{"formula": "(100) AlCuNb surface", "sg": "No. 107", "case": "7.2 Å thick film", "xc": "hybrid DFT (HSE06)", "remark": "doubtful: it includes the strain energy of another functional's geometry", "surface energy σ [J m-2]": 2.35}
{"formula": "BaSnNb2O8", "sg": "C2/m", "case": "(100) surface, 13.5 Å film", "xc": "DFT (r2SCAN)", "surface energy σ [J m-2]": 1.66}
{"formula": "CaZnPH", "sg": "P63mc", "case": "(11-20) surface, 4.0 Å film", "xc": "DFT (PBEsol)", "surface energy σ [J m-2]": 0.76}
{"formula": "La2Cu2O5", "sg": "Pbam", "case": "(010) surface, 20.8 Å film", "xc": "DFT (PBEsol)", "surface energy σ [J m-2]": 0.65}
{"formula": "ZnPo", "sg": "F-43m", "case": "(110) surface, 6.7 Å film", "xc": "DFT (PBEsol)", "surface energy σ [J m-2]": 0.28}
{"formula": "(11-20) LuLaO3 surface", "sg": "No. 156", "case": "7.5 Å thick film", "xc": "DFT (PBEsol)", "surface energy σ [J m-2]": 1.12}
{"formula": "(110) RhLaBa2O6 surface", "sg": "No. 225", "case": "12.0 Å thick film", "xc": "MACE-MPA-0 (machine-learned potential)", "surface energy σ [J m-2]": 0.99}
{"formula": "(001) Pd2MgAs surface", "sg": "No. 62", "case": "5.6 Å thick film", "xc": "HSEsol", "remark": "doubtful: it includes the strain energy of another functional's geometry", "surface energy σ [J m-2]": 1.19}
{"formula": "(110) Co5Fe surface", "sg": "No. 123", "case": "6.9 Å thick film", "xc": "PET-OMat-S (machine-learned potential)", "surface energy σ [J m-2]": 2.60}
{"formula": "(010) Ca2N2I surface", "sg": "No. 15", "case": "4.1 Å thick film", "xc": "DFT (LDA)", "remark": "doubtful: it includes the strain energy of another functional's geometry", "surface energy σ [J m-2]": 0.77}
{"formula": "(100) VMoW2O8 surface", "sg": "No. 35", "case": "10.2 Å thick film", "xc": "DFT (PBEsol)", "remark": "doubtful", "surface energy σ [J m-2]": 1.34}
{"formula": "(010) ordered Cd0.8Zn0.2Se0.2Te0.8 surface", "sg": "No. 8", "case": "4.5 Å thick film", "xc": "hybrid DFT (HSE06)", "surface energy σ [J m-2]": 0.19}
{"formula": "(0001) Al2Ti6O surface", "sg": "No. 164", "case": "18.5 Å thick film", "xc": "GAM", "remark": "doubtful: it includes the strain energy of another functional's geometry", "surface energy σ [J m-2]": 2.77}
{"formula": "Sc2W2C3", "sg": "C2/m", "case": "(001) surface, 5.2 Å film", "xc": "MACE-MPA-0 (machine-learned potential)", "surface energy σ [J m-2]": 1.98}
{"formula": "(001) Au8Ni surface", "sg": "No. 139", "case": "8.0 Å thick film", "xc": "EAM (force field)", "surface energy σ [J m-2]": 1.08}
{"formula": "(100) AuScBa surface", "sg": "No. 129", "case": "7.2 Å thick film", "xc": "hybrid DFT (HSE06)", "remark": "doubtful: it includes the strain energy of another functional's geometry", "surface energy σ [J m-2]": 0.70}
{"formula": "Rb2AgAuH6", "sg": "I4/mmm", "case": "(100) surface, 11.7 Å film", "xc": "DFT (PBEsol)", "surface energy σ [J m-2]": 0.19}
{"formula": "(10-10) Cu2NiPd surface", "sg": "No. 166", "case": "4.5 Å thick film", "xc": "EAM (force field)", "surface energy σ [J m-2]": 1.70}
{"formula": "Mg3ZnO4", "sg": "Cm", "case": "(010) surface, 6.6 Å film", "xc": "DFT (r2SCAN)", "surface energy σ [J m-2]": 1.45}
{"formula": "(001) Sn6Fe4Mg surface", "sg": "No. 121", "case": "9.5 Å thick film", "xc": "HISS", "remark": "doubtful: it includes the strain energy of another functional's geometry", "surface energy σ [J m-2]": 0.56}
{"formula": "(110) AlNiRuMg surface", "sg": "No. 216", "case": "16.8 Å thick film", "xc": "SevenNet-l3i5 (machine-learned potential)", "surface energy σ [J m-2]": 1.47}
{"formula": "(100) MoHfGe surface", "sg": "No. 62", "case": "10.4 Å thick film", "xc": "SevenNet-0 (machine-learned potential)", "surface energy σ [J m-2]": 2.31}
{"formula": "(001) Ta2TiGe3Si3 surface", "sg": "No. 5", "case": "20.0 Å thick film", "xc": "DFT (r2SCAN)", "surface energy σ [J m-2]": 2.28}
{"formula": "ScNbSi", "sg": "I4/mmm", "case": "(100) surface, 3.8 Å film", "xc": "DFT (r2SCAN)", "surface energy σ [J m-2]": 1.96}